Computed values

- rhombohedral MgZn intermetallic (R-3m, rhombohedral), at 5 GPa: MACE-MPA-0 (machine-learned potential) enthalpy relative to the CsCl type structure 96.74 meV/atom